Calculated properties

PBEsol on r²SCAN geometries predicts that vacancy-assisted Pd migration in rhodium aluminide (space group No. 221) (Rh sublattice, paired with V_Rh, rich limits at the elemental references or the onset of spontaneous vacancy formation, other compounds not considered) (remark: the same calculation in r2SCAN missed its lab check; an upper bound; diffusion in real samples may be far faster) has an activation energy of diffusion with equilibrium vacancies (Rh-rich) of 5.29 eV and an activation energy of diffusion with equilibrium vacancies (Al-rich) of 3.36 eV.
DFT-PBEsol gives the band of the rock of CH3 bonded to Ge (mixed with the scissor of GeH2 bonded to C and Si; the lower in wavenumber of 2 such; one mode per cell) at the reacting site after the step GeH3CH3(g) → GeH2CH3* + H* (at the two atoms of one dimer (bare Si and bare Si)) on clean 2×1-reconstructed Si(001) surface (2.4 nm² supercell) (remark: not checked against measurements; the product may have lower forms; rough, from few k-points) an infrared intensity (per cell, summed over both in-plane directions) of 140 km/mol.
r²SCAN+rVV10 predicts that single Zr atom on freestanding GaSe monolayer with one Se vacancy in the top Se layer (remark: this method missed its lab check) has an energy relative to the free atom (at the transition state for passing through) of -2.63 eV, an energy relative to bulk Zr (at the transition state for passing through) of 3.33 eV and an energy relative to an adatom on the pristine sheet (at the transition state for passing through) of 2.04 eV.
DFT-r2SCAN gives an O atom (bonded to 2 In and 1 Ga; 3.00 Å from the defect) at an O vacancy (charge +2; the missing O was bonded to 2 In and 1 Ga; nearest metals Ga at 2.4 Å, In at 2.4 Å, In at 2.4 Å, Zn at 3.0 Å and In at 3.6 Å) in amorphous multicomponent oxide with In, Ga and Zn cations in a mole ratio of 1:2:1 (remark: such values missed their lab check; a learned potential made the glass) a quadrupole coupling C_Q of ¹⁷O of 6.40 MHz and a field-gradient asymmetry η of 0.46.
optB86b-vdW on r²SCAN geometries predicts that Re$_{\mathrm{Ti}}$ in titanium trialuminide (space group No. 139) (Δμ$_{i}$ ≤ 0 and vacancy E$_{f}$ ≥ 0 as the only bounds on the rich limits, no limits from other compounds) (remark: not checked against measurements) has a solution energy (Ti-rich, Re from bulk Re) of 0.58 eV and a solution energy (Al-rich, Re from bulk Re) of -1.04 eV.
PBEsol on r²SCAN geometries predicts that Sb$_{\mathrm{i}}$ in tungsten disilicide (space group No. 139) (remark: not checked against measurements; may not be converged with the cell's size; it pushes an atom of Si off its site) has a solution energy (against bulk Sb) of 8.68 eV.
HISS gives a Ga vacancy near the interface of SiO$_{2}$ on the polar faces of GaN (GaN (000$\bar{1}$) N-face against SiO$_{2}$, interface 2, 3.9 Å into GaN, site bonded to 4 N) (remark: one site in one model; a metastable level in HSE06; the defect moves or rebonds away from this site; not converged with the cell's size; the same calculation in HSE06 missed its lab check) a transition level above valence band of GaN (+2/+1) of 2.09 eV.
binary-encounter-Bethe (BEB) theory on Hartree-Fock orbitals with an ωB97M-V threshold predicts that gaseous AlH(iPr) (name: hydrido(isopropyl)aluminium) (remark: this method missed its lab check) has a peak total electron-impact ionization cross section of 12.3 Å².